Computed values

With RPBE on r2SCAN geometries, we obtain for Ti on Ru's site in amorphous Ru46W28N26 (mean over sites) (remark: not checked against measurements; a learned potential made the glass; some hops don't start from their lowest state; some hops differ from the host atom's; only 2 sites gave a value; sites were chosen for an easy hop of the host's atom) a binding energy to a neighbouring Ru vacancy (positive if they attract) of 0.26 eV.
Calculations on substitutional Ag on the Ru site in amorphous Ru50Zr50 (avg. over sites) with r2SCAN (remark: not checked against measurements; a learned potential made the glass; sites were chosen for an easy hop of the host's atom) yield a binding energy to a neighbouring Ru vacancy (positive if they attract) of 0.00 eV and a barrier to hop into a neighbouring Ru vacancy of 0.71 eV.
With RPBE on r2SCAN geometries, we obtain for substitutional Pt on the Ru site in amorphous Ru70Ta30 (avg. over sites) (remark: not checked against measurements; a learned potential made the glass; sites were chosen for an easy hop of the host's atom) a binding energy to a neighbouring Ru vacancy (positive if they attract) of 0.16 eV and a barrier to hop into a neighbouring Ru vacancy of 0.25 eV.
With r2SCAN, we obtain for substitutional V on the Ru site in amorphous Ru50Ti50 (avg. over sites) (remark: not checked against measurements; a learned potential made the glass; sites were chosen for an easy hop of the host's atom) a binding energy to a neighbouring Ru vacancy (positive if they attract) of -0.23 eV and a barrier to hop into a neighbouring Ru vacancy of 0.51 eV.